Simulation summary

We ran HSE06 hybrid DFT on a neutral vacancy on the Fe sublattice in TaFe2Pb3O9 (space group No. 164) (calculated in a cell of 30 atoms) and found that its density of states within about 0.4 eV of the Fermi level is 0.169 states/eV per atom, its spin polarisation near the Fermi level is -1.30 %, its net spin moment of the cell is 10.58 μB and its largest spin moment on one atom is 4.027 μB. We ran DFT (PBEsol) on Mg substituting for W in δ-WN (space group P-6m2) (1 in 18) and found that its density of states within about 0.4 eV of the Fermi level is 0.459 states/eV per atom. When Zn on the Mo site in Cr3Si-type Mo3Pt (on 1 of 24 sublattice sites) is calculated with HSE06 hybrid DFT, the density of states within about 0.4 eV of the Fermi level is 0.702 states/eV per atom. We ran r2SCAN meta-GGA on a neutral Ta-on-Fe antisite in Ta2FeB2 (space group P4/mbm) (30-atom cell) and found that its density of states within about 0.4 eV of the Fermi level is 0.330 states/eV per atom, its spin polarisation near the Fermi level is 15.77 %, its net spin moment of the cell is 9.864 μB and its largest spin moment on one atom is 2.053 μB. When a neutral B interstitial defect in Zr6CoAs2 (space group No. 157) (calculated in a cell of 27 atoms) is calculated with DFT (PBEsol), the density of states within about 0.4 eV of the Fermi level is 0.723 states/eV per atom. We ran HSE06 hybrid DFT on Ga on the Si site (next to 6 Pt and 3 Zr) in Zr3Pt4Si4 (space group No. 12) (on 1 of 12 sublattice sites) and found that its density of states within about 0.4 eV of the Fermi level is 0.248 states/eV per atom. We ran SG4 on a neutral C interstitial defect in La3Ag5Zn6 (space group No. 12) (calculated in a cell of 28 atoms) and found that its density of states within about 0.4 eV of the Fermi level is 0.523 states/eV per atom. We ran BEEF-vdW on a neutral vacancy on the Sb sublattice in Zr5Sb3P (space group No. 193) (calculated in a cell of 36 atoms) and found that its density of states within about 0.4 eV of the Fermi level is 0.596 states/eV per atom.